Calculated properties

TiSn3S7Se in Pm
functional: SevenNet-0 (machine-learned potential)
remark: doubtful: it includes the strain energy of another functional's geometry
ΔH<sub>f</sub>: -0.59 eV/atom